Q: What does LDA give for MgZn4SeS4 (Cm)?
A: The harmonic average of the effective mass of holes over crystal directions is 0.391 m₀.

Task: estimate the SCAN result for Bi₂Sb₂STe₅ (Cm) (remark: doubtful: the gap is so narrow that the bands may be inverted).
Answer: harmonic average of the effective mass of holes over crystal directions 0.147 m₀

Q: What does rVV10 give for a 2D slab of PbBi₂Po₄ (R-3m) (1-layer)?
A: The harmonic average of the effective mass of holes over crystal directions is 0.328 m₀.

Task: estimate the r2SCAN result for Ac₄Cd₄As₃PO₄ (I4mm).
Answer: harmonic average of the effective mass of holes over crystal directions 0.330 m₀ and alloy formation enthalpy from the P4/nmm parent compounds AcCdPO and AcCdAsO 0.943 meV/atom

Task: estimate the r2SCAN result for K₂Sb₂STe₂Se (P1).
Answer: harmonic average of the effective mass of holes over crystal directions 0.996 m₀ and alloy formation enthalpy from the P1 parent compounds K₂Sb₂SSe₃ and K₂Sb₂STe₃ 14.13 meV/atom

Q: What does r2SCAN+D3(BJ) give for W₂MoSe₄Te₂ (Cm)?
A: The harmonic average of the effective mass of holes over crystal directions is 0.951 m₀.

Q: What does rSCAN give for InAl₃P₂Sb₂ (Cm)?
A: The harmonic average of the effective mass of holes over crystal directions is 0.232 m₀.

Task: estimate the r2SCAN result for In₂Al₂PSb₃ (Cmm2).
Answer: harmonic average of the effective mass of holes over crystal directions 0.146 m₀, Hill shear modulus 29.60 GPa, Young's modulus (Voigt–Reuss–Hill average) 75.33 GPa, Poisson's ratio (Hill) 0.273, HV (empirical estimate) 4.469 GPa and longitudinal sound velocity vl (polycrystalline) 4.460 km s⁻¹

Q: What does PBEsol+D3(BJ) give for CsRbBi₂O₅ (P1) (remark: doubtful)?
A: The harmonic average of the effective mass of holes over crystal directions is 1.308 m₀.

Task: estimate the PBEsol result for Cs₄Ca₂Cl₄IBr₃ (Amm2) (remark: doubtful).
Answer: harmonic average of the effective mass of holes over crystal directions 1.587 m₀

Q: What does r2SCAN give for Sr3BeN2O (P4/mmm)?
A: The harmonic average of the effective mass of holes over crystal directions is 0.745 m₀.

Task: estimate the r2SCAN+rVV10 result for a 2D slab of AsSe₂ (C2/m) (2-layer-thick film).
Answer: harmonic average of the effective mass of holes over crystal directions 0.282 m₀

Task: estimate the LDA result for InAlSe3 (R3m).
Answer: harmonic average of the effective mass of holes over crystal directions 0.695 m₀, Hill shear modulus 18.26 GPa, Young's modulus (Voigt–Reuss–Hill average) 47.22 GPa, C11 97.43 GPa and C12 33.14 GPa

Q: What does r2SCAN+D3(BJ) give for KPb₂C₂O₆F (P6₃/mmc)?
A: The harmonic average of the effective mass of holes over crystal directions is 0.927 m₀.

Task: estimate the TASK result for KAg₂VO₄ (I-42m).
Answer: harmonic average of the effective mass of holes over crystal directions 1.329 m₀

Q: What does LDA give for HgZn₂S₃ (P3m1)?
A: The harmonic average of the effective mass of holes over crystal directions is 0.296 m₀, the Hill shear modulus is 23.41 GPa, the Young's modulus (Voigt–Reuss–Hill average) is 63.85 GPa, the C11 is 108.8 GPa and the C12 is 58.07 GPa.